Simulation summary

With GGA-PBEsol, we obtain for AlB2-type scandium diboride (10-11) (17.1 Å thick film) an E_vac − EF of 3.77 eV. As measured, ScB2 (P6/mmm) has a work function of 2.8 eV (Richardson value, stabilized emission, thermionic emission).
Calculations on a (111)-cut slab of Fr2WBr6 (roughly 12 angstroms thick, using the ordered phase's crystallographic axes, outermost bromine atoms replaced by iodine) with GGA-PBEsol yield an E_vac − EF of 4.18 eV.
Calculations on NbMo2Pt (110) [Ama2] (4.1 Å thick film) with r²SCAN yield an E_vac − EF of 4.33 eV.
Calculations on Mg2Hf2Pt3 (10-11) [R-3m] (11.7 Å thick film) with MGGAC yield an E_vac − EF of 3.31 eV.
Calculations on the (110) surface of Ba4CaAg [P4/mmm] (8.7 Å film) with HISS yield an E_vac − EF of 2.33 eV.
With GGA-PBEsol, we obtain for ZrNiAl (10-10) [P-62m] (17.8 Å thick film) an E_vac − EF of 3.75 eV.
With MVS, we obtain for CuAl2-type dichromium boride (101) (9.8 Å thick film) an E_vac − EF of 4.25 eV. Measurements on Cr2B (phase not stated) find a work function of 2.58 eV (298 K).
With BEEF-vdW, we obtain for ScSbTe (100) [Pnma] (15.0 Å thick film) an E_vac − EF of 4.92 eV.